Simulation summary

initially bare wurtzite ZnO(10-10) slab with 6.0 adsorbed HCl per nm², 1.34 nm² surface cell by r2SCAN+rVV10 => avg. Bader partial charge, added Cl on 2 Zn -0.64 e, mean Cl-Zn bond distance for added Cl coordinated to 2 Zn 2.410 Å
a rearranged form of bare C54-TiSi2(001), after adsorbing 11.5 H per nm², 1.57 nm² cell by r2SCAN+rVV10 (remark: a rebuilt layer, which a real surface needn't reach) => mean Bader charge (added H bonded to 1 Si and 1 Ti) -0.67 e, mean H-Ti bond length (added H bonded to 1 Si and 1 Ti) 1.915 Å, mean H-Si bond length (added H bonded to 1 Si and 1 Ti) 1.623 Å